First-principles data

PET-OMat-S (machine-learned potential) run on BeCu2BrCl3 (Cm), (010) in-plane biaxial strain of -0.8% finished: strain energy = 0.470 meV/atom, average in-plane normal stress (+ tensile, − compressive) = -0.412 GPa
r²SCAN+D3(BJ) run on InSbSeTe2 (C2/m), +1% uniaxial strain along [010] finished: strain energy = 0.529 meV/atom, σ_uniaxial (tensile > 0) = 0.556 GPa
SOGGA run on PbSnSSe (R3m), (0001) in-plane biaxial strain of +2.4% finished: strain energy = 6.741 meV/atom, average in-plane normal stress (+ tensile, − compressive) = 1.749 GPa
PET-OMAD-S (machine-learned potential) run on MgAg2Cu (I4/mmm), (110) in-plane biaxial strain of +1.2% finished: strain energy = 2.132 meV/atom, average in-plane normal stress (+ tensile, − compressive) = 1.831 GPa
PBEsol run on ordered In0.5Ga0.5As0.75Sb0.25 (P3m1), +0.8% strain applied along the [1-100] axis finished: strain energy = 0.399 meV/atom, σ_uniaxial (tensile > 0) = 0.574 GPa
r²SCAN+rVV10+SOC run on LaLuY2O6 (Pm), +0.5% strain applied along the [100] axis finished: strain energy = 0.135 meV/atom, σ_uniaxial (tensile > 0) = 0.623 GPa
PET-OMat-S (machine-learned potential) run on FeGa2Te4 (P-42m), -2.4% strain applied along the [001] axis (remark: not the ground state) finished: strain energy = 1.227 meV/atom, σ_uniaxial (tensile > 0) = -0.507 GPa
PET-OMAD-S (machine-learned potential) run on delafossite LaCuO2 (R-3m), (0001) in-plane biaxial strain of -2.4% finished: strain energy = 7.381 meV/atom, average in-plane normal stress (+ tensile, − compressive) = -1.932 GPa